DFT results

* YGe [No. 62], substitutional Sb on the Ge site, 1 of 16 replaced: DFT-HSE06 density of states within about 0.4 eV of the Fermi level 0.373 states/eV per atom
* Zr7C2N5 [No. 2], neutral H interstitial, 28-atom supercell: DFT-HSE06 density of states within about 0.4 eV of the Fermi level 0.246 states/eV per atom
* fcc Ir [Fm-3m], Y substituting for Ir, 1 in 27: DFT-HSE06 density of states within about 0.4 eV of the Fermi level 0.710 states/eV per atom
* La2AsSe [No. 123], substitutional Te on the Se site, 1 of 8 replaced: DFT-r2SCAN density of states within about 0.4 eV of the Fermi level 0.384 states/eV per atom
* RuRhFe2P4 [Pm]: DFT-PBEsol density of states within about 0.4 eV of the Fermi level 0.503 states/eV per atom, spin polarisation near the Fermi level 1.69 %, shear modulus (Hill average) 114.1 GPa, Young's modulus (Hill average) 293.5 GPa, largest spin moment on one atom 0.149 μB, Poisson's ratio (Hill average) 0.286
* UMoC2 [No. 62]: LDA+SOC density of states within about 0.4 eV of the Fermi level 0.994 states/eV per atom
* Au2In [No. 139], substitutional Pd on the Au site, 1 of 18 replaced: DFT-r2SCAN density of states within about 0.4 eV of the Fermi level 0.312 states/eV per atom
* WMoRu5Co [Amm2], Pd substituting for Co, 1 in 4: r²SCAN+rVV10 density of states within about 0.4 eV of the Fermi level 0.808 states/eV per atom
* TaMo2RuGe8 [No. 6], neutral Ge vacancy (site 4 of 8), 24-atom supercell: r²SCAN+rVV10 density of states within about 0.4 eV of the Fermi level 0.391 states/eV per atom
* MgIn9Ga2 [No. 123]: DFT-r2SCAN density of states within about 0.4 eV of the Fermi level 0.390 states/eV per atom
* La6BiAs3Te2 [P-1], K substituting for La (next to 3 As, 2 Bi and 1 Te), 1 in 18: r²SCAN+SOC density of states within about 0.4 eV of the Fermi level 0.312 states/eV per atom
* BaNi2Al9 [No. 191]: TM density of states within about 0.4 eV of the Fermi level 0.348 states/eV per atom
* MgIrAgIn [No. 216], neutral Ir vacancy, 32-atom supercell: DFT-HSE06 density of states within about 0.4 eV of the Fermi level 0.292 states/eV per atom
* TaW3S5Se3 [No. 1]: GFN1-xTB (tight binding) density of states within about 0.4 eV of the Fermi level 0.386 states/eV per atom
* Heusler MgNi2In [Fm-3m], Sn substituting for Mg, 1 in 8: MS1 density of states within about 0.4 eV of the Fermi level 0.591 states/eV per atom
* VO [No. 129], neutral H interstitial, 32-atom supercell: DFT-HSE06 (remark: doubtful: the cells may differ in a second way, such as a distortion that only some of them made, so their differences needn't come from the stated change) density of states within about 0.4 eV of the Fermi level 0.112 states/eV per atom
* orthorhombic WB, substitutional P on the B site, dopant: P, 7.14%: DFT-r2SCAN density of states within about 0.4 eV of the Fermi level 0.361 states/eV per atom
* Pd9CuIn2 [P4/mmm], neutral Pd vacancy (site 1 of 4), 24-atom cell: r²SCAN+D3(BJ)-ATM density of states within about 0.4 eV of the Fermi level 0.719 states/eV per atom
* Sn4S6SeTe [No. 156]: r²SCAN+D3(BJ) (remark: doubtful) density of states within about 0.4 eV of the Fermi level 0.123 states/eV per atom
* SrAg4Zn [No. 187], substitutional Pd on the Ag site (8-fold site), 1 of 24 replaced: r²SCAN+rVV10 density of states within about 0.4 eV of the Fermi level 0.388 states/eV per atom
* CsCl-type RhAl: r²SCAN+rVV10 density of states within about 0.4 eV of the Fermi level 0.302 states/eV per atom
* Sc2Ru12P7 [No. 174], substitutional Cl on the P site (7-fold site), 1 of 14 replaced: HSEsol density of states within about 0.4 eV of the Fermi level 0.228 states/eV per atom
* V2Ni13 [No. 2], neutral Ni vacancy (site 4 of 7), 30-atom supercell: DFT (LDA) density of states within about 0.4 eV of the Fermi level 1.279 states/eV per atom
* MgCo [No. 227], substitutional Mn on the Co site (site 1 of 2), 1 of 12 replaced: DFT-HSE06 (remark: doubtful: the cell isn't fully relaxed) density of states within about 0.4 eV of the Fermi level 0.322 states/eV per atom, spin polarisation near the Fermi level -9.08 %, net spin moment of the cell 25.9 μB, largest spin moment on one atom 4.112 μB